When a Ta_Hf center in orthorhombic hafnium palladium silicide HfPdSi in Pnma (12.5% Ta substitution) is calculated with PBE, the lattice parameter along the a axis is 6.571 Å, the lattice parameter b is 3.878 Å, the c-axis lattice parameter is 7.586 Å, the mean distance between the dopant and its 15 nearest neighbours is 3.027 Å and the change in cell volume per atom is -0.918 %.
When a Ge_Ga center in triclinic indium gallium aluminum antimonide In2GaAlSb4 in P1 (1/4 substitution) is calculated with r²SCAN, the lattice parameter along the a axis is 4.515 Å, the lattice parameter b is 7.792 Å, the c-axis lattice parameter is 7.790 Å, the mean distance between the dopant and its 4 nearest neighbours is 2.735 Å and the change in cell volume per atom is 0.945 %.
We ran r²SCAN on Zr substituting for Sc in Sc2InN3 in I4/mmm (1 in 10) and found that its lattice parameter along the a axis is 3.227 Å, its c-axis lattice parameter is 13.76 Å, its mean distance between the dopant and its 6 nearest neighbours is 2.257 Å and its change in cell volume per atom is 0.377 %.
We ran r²SCAN on a B_Si center (site 1 of 3) in monoclinic Sn3Si3N8 in Pm (1/6 substitution) and found that its lattice parameter along the a axis is 8.141 Å, its lattice parameter b is 3.107 Å, its c-axis lattice parameter is 8.115 Å, its mean distance between the dopant and its 4 nearest neighbours is 1.635 Å and its change in cell volume per atom is -2.594 %.
We ran PBEsol on a Ge_Al center in layered alpha-lithium aluminum oxide (biaxially strained by +1% in the (0001) plane ({111} in cubic notation), substituted fraction 1/13) and found that its lattice parameter along the a axis is 2.831 Å, its c-axis lattice parameter is 14.23 Å, its mean distance between the dopant and its 6 nearest neighbours is 2.056 Å and its change in cell volume per atom is 0.590 %.
We ran PBE on a Sr_Ba center in NaCl-type barium monoxide (1/16 substitution) and found that its lattice parameter along the a axis is 5.550 Å, its mean distance between the dopant and its 6 nearest neighbours is 2.695 Å and its change in cell volume per atom is -1.155 %.
We ran r²SCAN on Cd4Se2STe in Pmm2 and found that its lattice parameter along the a axis is 4.372 Å, its lattice parameter b is 8.761 Å, its c-axis lattice parameter is 6.146 Å, its density is 5.413 g/cm3, its average distance from each atom to its closest neighbor is 2.628 Å and its mean bond length at the Cd site for 4-fold coordination is 2.678 Å.
When a Cu_Ni center in tetragonal intermetallic Fe3Co2Ni in P4/mmm (1/4 substitution) is calculated with PBE, the lattice parameter along the a axis is 2.882 Å, the c-axis lattice parameter is 8.354 Å, the mean distance between the dopant and its 8 nearest neighbours is 2.487 Å and the change in cell volume per atom is 0.330 %.